DFT results

formula, case, functional, remark, result
isolated slab with 8 metal-atom layers built from bulk non-polar Pbcn ZrO2 in the (011) orientation, "indexed on a 5.0 × 5.6 × 5.2 Å cell, bare", one-shot HSE06 on r²SCAN+rVV10 orbitals and geometries, "not checked against measurements; the Pbcn crystal isn't quite a minimum; the film left that phase as it relaxed, and what it became depends on the search", "surface excess energy per unit area relative to the parent crystal, averaged over both sides 1.527 J/m2; energy with respect to the bulk monoclinic (P21/c) phase 566.5 meV per cation"
vacuum-separated HfO2 (100) slab containing 2 cation planes and constructed from the non-centrosymmetric orthorhombic structure (space group Pca2_1), "polar axis c, bare", LDA on r²SCAN+rVV10 geometries, "not checked against measurements; the film left that phase as it relaxed, and what it became depends on the search", "surface excess energy per unit area relative to the parent crystal, averaged over both sides 1.678 J/m2; energy with respect to the bulk monoclinic (P21/c) phase 1371.5 meV per cation; vacuum-level difference ΔE_vac between the two sides (absolute value) 0.00 eV"
unsupported 6-cation-layer Hf0.5Zr0.5O2 (001) slab cleaved from the tetragonal P42/nmc phase, "indexed on a 3.6 × 3.6 × 5.2 Å cell, Hf and Zr in alternate planes, with 3 H2O taken up on each face per 26 Å² cell", one-shot HSE06 on r²SCAN+rVV10 orbitals and geometries, "not checked against measurements; the film left that phase as it relaxed, and what it became depends on the search", "surface excess energy per unit area relative to the parent crystal and gaseous H2O at 0 K, averaged over both sides -0.451 J/m2; energy with respect to the bulk monoclinic (P21/c) phase and isolated H2O at 0 K 5.4 meV per cation"